Computed values

[LAK on r2SCAN geometries] non-crystalline InGaZnO4 formed by cooling at 3 kelvin per picosecond, O atom (bonded to 1 In, 1 Ga and 1 Zn; 3.48 Å from the defect) at an O vacancy with one H 3.6 Å away (charge -1; as H on metal; the missing O was bonded to 2 In and 1 Zn; the metals nearest to the vacant site are Zn at 1.4 Å, Ga at 1.5 Å, In at 2.4 Å, Zn at 2.9 Å and Zn at 3.5 Å) (remark: such values missed their lab check; a learned potential made the glass; metals trap two of the electrons, and in HSE06 such forms are almost never as stable as charge +1): quadrupole coupling C_Q of ¹⁷O = 4.71 MHz
[r2SCAN with semicore states] amorphous In-Ga oxide (In:Ga = 1:2), O atom (bonded to 3 Ga at 1.85 to 1.90 Å), defect-free, quenched sample 3 (remark: such values missed their lab check; a learned potential made the glass): quadrupole coupling C_Q of ¹⁷O = 5.81 MHz
[r2SCAN with semicore states] amorphous GaZnO_x (Ga/Zn = 2/1), O atom (bonded to 2 Ga and 1 Zn at 1.82 to 2.04 Å), undefected host, quenched structure no. 6 (remark: such values missed their lab check; a learned potential made the glass): quadrupole coupling C_Q of ¹⁷O = 5.11 MHz
[r2SCAN with semicore states] amorphous 1:4:1 indium-gallium-zinc oxide, O atom (bonded to 2 Ga and 1 Zn at 1.86 to 1.97 Å), undefected host, quenched structure no. 7 (remark: such values missed their lab check; a learned potential made the glass): quadrupole coupling C_Q of ¹⁷O = 4.07 MHz
[LAK on r2SCAN geometries] amorphous In-Zn oxide (In:Zn = 1:1), O atom (bonded to 1 In and 3 Zn; 3.42 Å from the defect) at an O vacancy (charge 0; the missing O was bonded to 1 In and 2 Zn; nearest metals Zn at 1.7 Å, In at 1.8 Å, Zn at 2.3 Å, Zn at 3.4 Å and Zn at 3.5 Å) (remark: such values missed their lab check; a learned potential made the glass; the structure isn't a minimum in HSE06): quadrupole coupling C_Q of ¹⁷O = 1.96 MHz
[LAK on r2SCAN geometries] amorphous In-Ga-Zn oxide (In:Ga:Zn = 1:2:1), O atom (bonded to 2 Ga and 1 Zn; 3.79 Å from the defect) at an O vacancy (charge +2; the missing O was bonded to 2 In, 1 Ga and 1 Zn; nearest metals Ga at 2.1 Å, In at 2.3 Å, Zn at 2.6 Å, In at 3.1 Å and Zn at 3.3 Å) (remark: such values missed their lab check; a learned potential made the glass): quadrupole coupling C_Q of ¹⁷O = 4.67 MHz
[LAK on r2SCAN geometries] glassy In2O3, O atom (bonded to 4 In at 2.10 to 2.34 Å) (the higher in coupling of 2 such), undefected host, quenched structure no. 6 (remark: such values missed their lab check; a learned potential made the glass): quadrupole coupling C_Q of ¹⁷O = 1.86 MHz
[LAK on r2SCAN geometries] amorphous GaZnO_x (Ga/Zn = 1/5), O atom (bonded to 1 Ga and 3 Zn at 1.82 to 2.12 Å), undefected host, quenched structure no. 5 (remark: such values missed their lab check; a learned potential made the glass): quadrupole coupling C_Q of ¹⁷O = -3.47 MHz